At the HSE06 hybrid DFT level, cubic TeZn shows a theoretical energy gap of 2.15 eV. Experimentally, TeZn (F-43m) has a band gap of 2.26 eV (cubic, 300 K).